DFT results

According to DFT-HSE06, neutral antisite Ni on the Ir sublattice (NiIr) (next to 12 Ir) in hexagonal Ir3Ni in P-6m2, No. 187 (36-atom host supercell, Ir-rich regime) (remark: doubtful: it includes the strain energy of another functional's geometry) has a formation energy E_f of -0.30 eV.